First-principles data

ZnAu5Sr (I-4m2, tetragonal)
functional: hybrid DFT (HSE06)
calculated band gap: 0.00 eV

La4O (Pm-3m, cubic)
functional: DFT (PBEsol)
density of states within about 0.2 eV of the Fermi level: 1.163 states/eV per atom

ordered Ga0.5Al0.5Bi (R3m, rhombohedral)
functional: rSCAN
density of states within about 0.2 eV of the Fermi level: 0.025 states/eV per atom

LiNaRb2S2 (P-4m2, tetragonal), using the K2NaLiS2 cell parameters
functional: hybrid DFT (HSE06)
calculated smallest direct gap: 4.230 eV